## Ti3ZnC2 in P63/mmc
r2SCAN results
magnetic moment: 0.00 μB/atom